DFT results

Crystal & Symmetry & Case & Functional & Remark & Workfunction [eV] \\
\hline
Ga$_{6}$Se$_{5}$S & - & substitutional Bi on the Se site (site 4 of 5) in a sheet, 1 out of 15 & GGA-PBEsol & doubtful & 5.50 \\
HfNbPd(100) & P4/nmm, no. 129 & film 5.1 angstroms in thickness & GGA-PBEsol & - & 3.84 \\